First-principles data

| formula | symmetry | method | result |
|---|---|---|---|
| MgAg4 | I4/m | DFT (r2SCAN) | Allen-Dynes logarithmic average frequency ωln calculated with the r2SCAN functional 13.0 meV; r2SCAN-calculated λ × mean-squared phonon energy 50 meV² |
| trigonal ScZrN2 | P-3m1 | DFT (r2SCAN) | Allen-Dynes logarithmic average frequency ωln calculated with the r2SCAN functional 33.2 meV; intrinsic London penetration depth calculated with r²SCAN 47 nm; intrinsic coherence length ξ0 from r²SCAN 97 nm; relative width of the superconducting gap distribution on the Fermi surface (r2SCAN functional) 85 %; r2SCAN-calculated λ × mean-squared phonon energy 1087 meV² |